Calculated properties

Crystal	Symmetry	Theory	net magnetization [Bohr magnetons per atom]
Mn$_{20}$Si$_{12}$C	P2/m	r2SCAN	1.61
CuPdO3	Cmc21	r2SCAN	0.20
EuCaAsCl	R3m	r²SCAN+rVV10	1.75
Hf$_3$MnN$_4$	I4/mmm	r2SCAN	0.00